Computed values

| Crystal | Symmetry | Case | Theory | Remark | Result | measured |
|---|---|---|---|---|---|---|
| tetragonal VTe₄ | P4/mcc, no. 124 | - | r2SCAN+rVV10 | - | net magnetization 0.0 μB/atom | - |
| (100)-oriented triclinic CaNiP₂O₇ surface | P1̄, no. 2 | top layer O, then O and O | r2SCAN+U | - | surface energy 0.5 J/m2 | - |
| alpha-Li₃BO₃ | - | substitutional Ce on the Li site (CeLi), site 4e at 0.01 0.23 0.48, in the growth that favours it most | r2SCAN with HSE06 band edges | further charges may be stable | ΔE_f(q = -3) with the Fermi energy at the VBM 24.93 eV | - |
| (101̄)-oriented monoclinic BaSr₅Te₆ surface | C2/m, no. 12 | top layer BaSr₅Te₆, then BaSr₅Te₆ | r2SCAN+rVV10 | - | outward relaxation of surface Te atoms relative to the slab center 0.04 angstrom; outward relaxation of surface Ba atoms relative to the slab center 0.04 angstrom; outward relaxation of surface Sr atoms relative to the slab center -0.11 angstrom | - |
| chalcopyrite MgGeAs₂ | - | Ge-on-Mg antisite (GeMg) | r2SCAN with HSE06 band edges | - | (2+/+) double donor level above the valence band 0.76 eV; (2+/+) double donor level below the conduction band 0.75 eV; (+/0) donor level above the valence band 1.01 eV; (+/0) donor level below the conduction band 0.50 eV | - |
| VW2Mo5 | I4/mmm | (100) surface, ending in half a plane of Mo over VW2Mo | r²SCAN | - | mean in-plane tensile surface stress 2.9 N/m | - |
| Li3AlN2 | Ia-3 | Mg on Li's site, in the growth that favours it most | r2SCAN with HSE06 band edges | further charges may be stable | midgap formation energy 0.20 eV | - |
| Sc1.25Mn3.75Ge3 | P63/mcm | random alloy | r²SCAN | - | volume per atom 16 Å3/atom | - |
| rhombohedral BiSiSe₃ | R3̄, no. 148 | substitutional S on the Se site (SSe), in the growth that favours it most | r2SCAN+rVV10 with HSE06 band edges | - | midgap formation energy 0.19 eV | - |
| (121)-oriented orthorhombic MgZn₃Ga₂ surface | Immm, no. 71 | top layer Zn, then Zn and 2 Ga | r²SCAN | - | outward relaxation of surface Zn atoms relative to the slab center -0.70 angstrom | - |
| 4H-SiC | P63mc | (11-20) surface, ending in SiC over SiC, from the bulk band edges | HSE06 | - | VBM depth below vacuum 6.4 eV | SiC (cubic, F-43m): ionisation energy 7 eV (photoemission threshold) |
| SiSe2 | P21/c | interstitial Si, in the growth that favours it most | r2SCAN+rVV10 with HSE06 band edges | - | midgap formation energy 2.28 eV | - |
| monoclinic ZnTa₂(P₂O₇)₃ | P2₁/c, no. 14 | neutral vacant Zn site (VZn), Zn-rich | r²SCAN | - | energy of formation 9.3 eV | - |
| CaSn₀.₃₇₅V₀.₆₂₅O₃ | Pnma, no. 62 | random-alloy phase | HSE06 | - | calculated band gap 2.3 eV | - |
| 2H-MoS2 | P63/mmc | F on S's site | r2SCAN+rVV10 with HSE06 band edges | The perfect crystal gains by a distortion that a defect or a carrier set off in another calculation, so it is probably unstable at 0 K, and these numbers are for the undistorted form | ZPL energy for electron capture by the +1 charge state 0.73 eV; Franck–Condon shift for electron capture at charge +1 0.30 eV; ⟨ħω⟩ (e⁻ capture, initial q = +1) 27 meV; lower bound on the HR factor for electron capture at charge +1 11.0; classical barrier for electron capture by multiphonon emission at a center of charge +1 0.16 eV; emission peak energy for radiative electron capture in charge state +1 0.43 eV | - |
| orthorhombic VNiSi | Pnma, no. 62 | neutral vacant Si site (Va_Si), Si-rich | r²SCAN | - | energy of formation with atoms fixed at their unrelaxed positions 3.86 eV; change in net magnetic moment 1.1 Bohr magnetons | - |
| monoclinic HfO₂ | - | interstitial Ag atom (Agᵢ) | HSE06 | further charges may be stable | ZPL energy for electron capture by the +2 charge state 4.22 eV; Franck–Condon shift for electron capture at charge +2 1.47 eV; emission peak energy for radiative electron capture in charge state +2 2.76 eV; luminescence band width at 300 K for capture of an electron by the defect with charge +2 0.77 eV | - |
| (010)-oriented orthorhombic Ba₅TeSe₄ surface | Immm, no. 71 | top layer Ba₅TeSe₄, then Ba₅TeSe₄, from the bulk band edges | r2SCAN+rVV10 | - | electron affinity χ 2.4 eV | - |
| (103)-oriented MoSi2-type Zr₂Pd surface | I4/mmm, no. 139 | top layer Zr₂Pd, then Zr₂Pd | r²SCAN | - | surface energy 1.6 J/m2 | - |
| NbTe4 | P4/ncc | (100) surface, ending in 2 Te over Te | r2SCAN+rVV10 | - | E_vac − E_F 3.9 eV | - |
| (001)-oriented monoclinic SrAl₂O₄ surface | P2₁, no. 4 | top layer Sr, then O and, on the other side, top layer O, then Al | r²SCAN | - | average surface energy 1.35 J/m2; occupied surface-state energy relative to the VBM 0.89 eV; E_CBM − E_SS (lowest unoccupied surface state) 0.50 eV; tensile surface stress averaged over both faces and all in-plane directions -0.1 N/m | - |
| CuInGeSe4 | I-4 | Cu on In's site | HSE06 | - | (-/2-) double acceptor level above the valence band 0.99 eV; (-/2-) double acceptor level below the conduction band 0.75 eV | - |
| Ba4Ga2O7 | P21/c | K on Ba's site, site 4e at 0.25 0.55 0.79 | HSE06 | further charges may be stable | (+/0) donor level above the valence band 0.52 eV; (+/0) donor level below the conduction band 4.53 eV; (0/-) acceptor level above the valence band 0.63 eV; (0/-) acceptor level below the conduction band 4.42 eV | - |
| (101)-oriented orthorhombic LaYO₃ surface | Ibca, no. 73 | top layer YO₂, then O and, on the other side, top layer YO₂, then La₂O₂ | r²SCAN | - | average surface energy 1.06 J/m2; occupied surface-state energy relative to the VBM 0.15 eV; E_CBM − E_SS (lowest unoccupied surface state) 0.62 eV; tensile surface stress averaged over both faces and all in-plane directions 0.4 N/m | - |